Simulation summary

MgBiS$_2$I (C2/m) | DFT-r2SCAN | mean nearest-neighbour (NN) distance of iodine for a coordination number of 2: 2.827 Å
HfSe$_2$I$_2$ (C2/m) | r2SCAN+D3(BJ) | mean nearest-neighbour (NN) distance of iodine for a coordination number of 2: 2.983 Å
Fr2LuAgI3Br3 (Fmm2) | DFT-r2SCAN | mean nearest-neighbour (NN) distance of iodine for a coordination number of 2: 2.984 Å
beta-PtI$_2$ | DFT-r2SCAN | mean nearest-neighbour (NN) distance of iodine for a coordination number of 2: 2.622 Å
Y$_2$Cl$_2$I$_3$Br (P1) | HSE06+D3 | mean nearest-neighbour (NN) distance of iodine for a coordination number of 2: 3.023 Å
RbCdIrIBr$_3$Cl$_2$ (P1) | DFT-HSE06 | mean nearest-neighbour (NN) distance of iodine for a coordination number of 2: 2.796 Å
Sc$_2$Br$_4$ICl (Cm) | HSE06+D3 | mean nearest-neighbour (NN) distance of iodine for a coordination number of 2: 2.867 Å | mean nearest-neighbour (NN) distance of chlorine for a coordination number of 2: 2.503 Å
Fr$_3$At$_2$IBr$_3$Cl$_3$ (Cm) | DFT-r2SCAN | mean nearest-neighbour (NN) distance of iodine for a coordination number of 2: 2.643 Å | mean nearest-neighbour (NN) distance of astatine for a coordination number of 2: 2.709 Å
Rb$_2$IBrF$_2$ (Cmcm) | DFT-HSE06 | mean nearest-neighbour (NN) distance of iodine for a coordination number of 2: 2.479 Å
HfRuI$_4$Br$_2$ (C2/m) | HSE06+D3 | mean nearest-neighbour (NN) distance of iodine for a coordination number of 2: 2.765 Å | mean nearest-neighbour (NN) distance of bromine for a coordination number of 2: 2.567 Å
Sc$_4$O$_4$I$_3$Br (Cm) | r2SCAN+D3(BJ) | mean nearest-neighbour (NN) distance of iodine for a coordination number of 2: 3.114 Å | mean nearest-neighbour (NN) distance of bromine for a coordination number of 2: 2.686 Å
CaInICl$_2$ (Cmc2$_1$) | DFT-r2SCAN | mean nearest-neighbour (NN) distance of iodine for a coordination number of 2: 3.165 Å